We ran transition-state theory on PBEsol on a single Sn adatom at a square-microfacet (A-type) step on the Ru(0001) surface (remark: the same calculation in r2SCAN+rVV10 missed its lab check on barriers; the prefactor is assumed, and may be tenfold off) and found that its frequency per pathway of exchange descent at the step edge at 25 °C is 0.018 s⁻¹, its frequency per pathway of exchange descent at the step edge at 100 °C is 11 s⁻¹, its frequency per pathway of exchange descent at the step edge at 250 °C is 17000 s⁻¹ and its frequency per pathway of exchange descent at the step edge at 400 °C is 1e+06 s⁻¹.